Calculated properties

Task: estimate the r2SCAN+rVV10 result for polar orthorhombic (Pca21) HfO2 with Si on 6.25% of the cation sites ((001) film at +1% biaxial strain, one quasi-random Hf30Si2O64 cell, single domain, axis 1 the long one and 3 along the polarization as counted from fluorite) (remark: not checked against measurements; the polar phase is strongly distorted).
Answer: piezoelectric stress coefficient e33 -1.88 C m⁻², piezoelectric stress coefficient e31 -2.66 C m⁻², piezoelectric stress coefficient e32 -1.37 C m⁻², piezoelectric stress coefficient e15 -0.62 C m⁻² and piezoelectric stress coefficient e24 0.63 C m⁻²

Task: estimate the harmonic transition-state theory on RPBE//rev-vdW-DF2 result for CH3C(CH2)OH(a) → CH3C(CH)OH(a) + H(a) on the Rh(111) facet.
Answer: decadic logarithm of the forward rate coefficient in s⁻¹ at 200 °C 9.4, decadic logarithm of the forward rate coefficient in s⁻¹ at 300 °C 10.1, decadic logarithm of the forward rate coefficient in s⁻¹ at 400 °C 10.5, log10 of the backward rate constant in site⁻¹ s⁻¹ at 300 °C and unit coverages 8.1 and log10 of the reactive sticking coefficient at 300 °C -7.3

Task: estimate the B2GP-PLYP-D3(BJ)//ωB97X-D3(BJ) result for the gas-phase dissociation Cu(NMe2) → Cu + NMe2 (remark: not checked against measurements).
Answer: D_0 1.93 eV

Task: estimate the scalar-relativistic r2SCAN result for an isolated pair of neutral Rb and Cd atoms (lowest electronic state found, the interaction energy over the bare nuclei's repulsion) (remark: not checked against measurements).
Answer: interatomic screening function at 1.3 Å separation 0.00314, interatomic screening function at 1.4 Å separation 0.00234, interatomic screening function at 1.5 Å separation 0.00176, interatomic screening function at 1.6 Å separation 0.00133, interatomic screening function at 1.8 Å separation 0.000784 and interatomic screening function at 2 Å separation 0.000483